DFT (PBEsol) predicts that Zn2SnGeN4 in Pc, no. 7 (uniaxial [100] strain of +2%) has a total energy per atom referenced to zero strain of 4.097 meV/atom and an applied uniaxial stress (σ > 0 for tension) of 5.461 GPa.

DFT (PBE) gives Cd2Hg2S3Se in P3m1, no. 156 ((10-10) biaxial strain, ε_∥ = +2%, ε_⊥ = 0) a total energy per atom referenced to zero strain of 7.069 meV/atom and a mean in-plane stress (negative in compression) of 1.994 GPa.

DFT-LDA gives Hg2SSe in P3m1, no. 156 (under biaxial strain of -2.4% in the (0001) plane) a total energy per atom referenced to zero strain of 7.242 meV/atom and a mean in-plane stress (negative in compression) of -1.765 GPa.

DFT (PBEsol) predicts that BaCd2CSe in P3m1, no. 156 ((0001) biaxial strain, ε_∥ = +2%, ε_⊥ = 0) has a total energy per atom referenced to zero strain of 6.940 meV/atom and a mean in-plane stress (negative in compression) of 2.372 GPa.